Computed values

[rev-vdW-DF2] NH2NH on (CH3)3CN-precovered Mo(110) (1.7 (CH3)3CN/nm²), 1.75 nm² cell: net charge of the adsorbed species by Bader analysis = -0.51 e, change in work function due to adsorption = -0.33 eV, highest harmonic vibrational frequency of the adsorbate = 3338 cm^-1
[r2SCAN+rVV10] COS(ads) on clean Rh(111), coverage 1.01 per nm², intact (remark: at best metastable, as a reacted form is lower in r2SCAN+rVV10): net charge of the adsorbed species by Bader partitioning = 0.03 e, adsorbate-induced work function change = -0.37 eV
[r2SCAN+rVV10] PhSH adsorbed on α-cristobalite SiO2(101) with 4.9 single silanols per nm², coverage 0.61 per nm², intact: net charge of the adsorbed species by Bader partitioning = 0.06 e, adsorption-induced vacuum level shift = -0.13 eV
[rev-vdW-DF2] CCHCHCCHC adsorbed on Ru(0001): net charge of the adsorbed species by Bader analysis = -1.33 e, work function change upon adsorption at one adsorbate per 1.02 nm² = -0.52 eV, highest harmonic vibrational frequency of the adsorbate = 3050 cm^-1
[r2SCAN+rVV10] HBr(ads) on clean Ir(111), coverage 0.98 per nm², intact (remark: at best metastable, as a reacted form is lower in r2SCAN+rVV10): net charge of the adsorbed species by Bader partitioning = 0.14 e, adsorbate-induced work function change = -0.69 eV